DFT results

Rh6CrV (space group Fm-3m, no. 225) was studied in r2SCAN, where its ΔEf equals -0.28 eV/atom.